compound; symmetry; method; DOS near E_F (about ±0.2 eV) [states/eV per atom]; mean magnitude of the group velocity on the Fermi surface [10⁵ m/s]
NiOSSr; Pmmm, #47; r2SCAN meta-GGA; 0.286; 4.229